crystal & case & method & result \\
\hline
post-reaction adduct of the vapor-phase protonolysis MoF6 + CH3C(O)OH → Mo(CH3C(O)O)F5 + HF & S = 0 & ωB97X-D3(BJ) & H-F distance (bond that the reaction forms) 0.94 Å; H-F Mayer bond order (bond that the reaction forms) 0.94 \\
RhF6···HN(CH3)2 reactant complex on the gas-phase protonolysis pathway to Rh(N(CH3)2)F5 + HF & multiplicity = 4 & ωB97X-D3(BJ) & H-F distance (bond that the reaction forms) 1.52 Å; H-F Mayer bond order (bond that the reaction forms) 0.18 \\
InF3···(CH3)3CNH2 reactant complex on the gas-phase protonolysis pathway to In((CH3)3CNH)F2 + HF & S = 0 & ωB97X-D3(BJ) & H-F distance (bond that the reaction forms) 2.85 Å; H-F Mayer bond order (bond that the reaction forms) 0.00 \\
initial complex formed between Ta(NH2)2F3 and NH3 in the gas phase before protolytic cleavage to Ta(NH2)3F2 and HF & S = 0 & ωB97X-D3(BJ) & H-F distance (bond that the reaction forms) 2.47 Å; H-F Mayer bond order (bond that the reaction forms) 0.00 \\
MoF5···(CH3)3CNH2 reactant complex on the gas-phase protonolysis pathway to Mo((CH3)3CNH)F4 + HF & total electron spin 1/2 & ωB97X-D3(BJ) & H-F distance (bond that the reaction forms) 2.46 Å; H-F Mayer bond order (bond that the reaction forms) 0.00 \\
pre-reaction complex of the gas-phase protonolysis RuOF4 + (CH3)3CNH2 → RuO((CH3)3CNH)F3 + HF & S = 0 & ωB97X-D3(BJ) & H-F distance (bond that the reaction forms) 2.15 Å; H-F Mayer bond order (bond that the reaction forms) 0.00 \\
first-order saddle point on the gas-phase protolysis pathway from NbCl2F3 + HCl to NbCl3F2 + HF & singlet reaction channel & ωB97X-D3(BJ) & H-F distance (forming bond) 1.20 Å; H-F Mayer bond order (forming bond) 0.38 \\